First-principles data

Compound, Symmetry, System, Theory, Remark, ²⁹Si Fermi contact term [MHz], Axial component b of the ²⁹Si hyperfine tensor (A∥ = a + 2b) [MHz]
diamond cubic Si, Fd-3m, "Ni on Si's site, charge +1, spin 1/2, about C3v symmetry, nucleus: Si with 4 Si at 2.36 Å, 7.64 Å from the atom with the most spin, mean of 3 alike", DD-PBE0 on HSE06 geometries, sensitive to the k-mesh; the isotropic part lacks core polarization, -3.63, -1.33
beta-Si₃N₄, #176, "tin replacing silicon, charge -1, spin 1/2, about Cs symmetry, nucleus: Si with 4 N at 1.67 to 1.76 Å, 3.02 Å from the atom with the most spin, mean of 2 alike", PBEsol on HSE06 geometries, this charge is never the stable one; the isotropic part lacks core polarization, 3.35, -1.27
4H-SiC, P63mc, "Al on Si's site next to a vacancy of C, 4H polytype, charge 0, spin 1/2, on the hexagonal site of C and the quasi-cubic site of Si, about Cs symmetry, nucleus: Si with 4 C at 1.88 to 1.89 Å, 6.27 Å from the atom with the most spin, mean of 2 alike", PBEsol on HSE06 geometries, the isotropic part lacks core polarization, -15.6, -1.04